Task: estimate the HSE06 result for Ra3Cr2S6 (space group R-3c).
Answer: theoretical lowest direct bandgap 2.19 eV

Task: estimate the r2SCAN+U result for ScCrAsO6 (space group Cc, monoclinic).
Answer: theoretical lowest direct bandgap 0.81 eV